Computed values

HSE12 gives Mg2Zr2Li intermetallic (space group I4/mmm, No. 139) (remark: doubtful: it relaxed to a cell whose proportions differ from the given one's by over 8%) a V/N of 20.8 Å³/atom. r2SCAN meta-GGA predicts that MnIr3 intermetallic (space group P4/mmm, No. 123) (remark: not the ground state) has a V/N of 13.9 Å³/atom. HSE06 hybrid DFT predicts that AlB4N5 (space group I-4m2) has a V/N of 6.6 Å³/atom. DFT-LDA gives barium strontium calcium oxide (BaSr2Ca2O5) (space group C2/m, No. 12) a V/N of 15.8 Å³/atom. HSE06 hybrid DFT predicts that Ba3O2Te (space group P-3m1, No. 164) has a V/N of 27.1 Å³/atom. r2SCAN meta-GGA predicts that Ga6Sr4O12Te (space group I-43m, No. 217) has a V/N of 19.3 Å³/atom. WC gives rubidium lithium zinc fluoride (RbLiZnF6) (space group P312, No. 149) a V/N of 15.8 Å³/atom. DFT-LDA predicts that HfTiMnIr intermetallic (space group P4mm, No. 99) has a V/N of 14.4 Å³/atom. PET-OMat-S+D3(BJ) (machine-learned potential) gives Al3As2P (space group P3m1) a V/N of 21.9 Å³/atom. MACE-MPA-0 (machine-learned potential) predicts that HfAu2 intermetallic (space group I4/mmm, No. 139) has a V/N of 18.7 Å³/atom. WC gives lead tin sulfide (PbSnS2) (space group R-3m, No. 166) a V/N of 25.2 Å³/atom. r2SCAN+SOC gives Ru2SrS4O2 (space group C2, No. 5) (biaxial ε∥ = -2%, (001) plane) a V/N of 18.6 Å³/atom. DFT (PBEsol) predicts that Zr4WCr intermetallic (space group P4/mmm, No. 123) has a V/N of 18.9 Å³/atom. DFT (PBEsol) gives GaBNP (space group P3m1, No. 156) (biaxial ε∥ = -3.6%, (0001) plane) a V/N of 11.0 Å³/atom. HSE03 gives zirconium aluminum carbide (Zr2AlC) (space group C2/m, No. 12) a V/N of 17.2 Å³/atom. rVV10 predicts that Sn3S5Te (space group P3m1, No. 156) has a V/N of 25.1 Å³/atom. DFT (PBEsol) predicts that Al2CO (space group P-4m2, No. 115) (biaxial ε∥ = -2%, (001) plane) has a V/N of 11.0 Å³/atom. r2SCAN+SOC gives HfNa2BrI5 (space group I4mm, No. 107) a V/N of 45.6 Å³/atom. PET-OMAD-S (machine-learned potential) predicts that Pt3Pd intermetallic (space group I4/mmm, No. 139) (biaxial ε∥ = -1.5%, (001) plane) has a V/N of 14.7 Å³/atom. HSE06 hybrid DFT gives Hf3SnS8 (space group P2) a V/N of 21.8 Å³/atom. optB88-vdW predicts that Ti7TaC4 (space group R3m) has a V/N of 13.4 Å³/atom. HSE06 hybrid DFT gives In5N2P2As (space group R3m) a V/N of 21.8 Å³/atom. PET-MAD-S 1.6 (machine-learned potential) gives Hg2Zn4Se4TeS (space group Cm, No. 8) a V/N of 25.3 Å³/atom. r2SCAN meta-GGA predicts that SrCsSb2As2 (space group Pm, No. 6) has a V/N of 33.9 Å³/atom.